Computed values

We ran r²SCAN on the Ru-F pair (Ru on Mo's site and F off-centre on a vacant Mo site) in Mo (Im-3m) (108-site supercell) (remark: not checked against measurements; may include binding to the vacancy beside F; only an order of magnitude, with no vibrational entropy) and found that its equilibrium log₁₀[c_pair/(c1 c2)] in dilute solution at 100 °C (c1 and c2 for unpaired atoms, all concentrations per host atom) is 6.4 and its equilibrium log₁₀[c_pair/(c1 c2)] in dilute solution at 400 °C (c1 and c2 for unpaired atoms, all concentrations per host atom) is 3.9.
When the Ti-O pair (Ti on Co's site and interstitial O) in Co (Fm-3m) (108-site supercell) is calculated with r²SCAN (remark: not checked against measurements; r2SCAN overstates cobalt's moment; only an order of magnitude, with no vibrational entropy), the equilibrium log₁₀[c_pair/(c1 c2)] in dilute solution at 100 °C (c1 and c2 for unpaired atoms, all concentrations per host atom) is 13.0 and the equilibrium log₁₀[c_pair/(c1 c2)] in dilute solution at 400 °C (c1 and c2 for unpaired atoms, all concentrations per host atom) is 7.6.